Within HSE06 hybrid DFT, CdMnI4 in C2/m is found to have a calculated band-gap energy of 2.68 eV.

Within r2SCAN meta-GGA, orthorhombic HfNbSn in Cmce is found to have an elastic shear modulus of 45 GPa and a Young's modulus (Y) of 122 GPa.

Within RPBE, the (40-1) face of monoclinic Pd5Au7 in C2/m (remark: perhaps lowered by a distortion) is found to have a surface formation energy of 0.82 J/m2.

Within r2SCAN meta-GGA, tetragonal SrLa2Sc2O7 in I4/mmm is found to have an E_f of -3.65 eV/atom.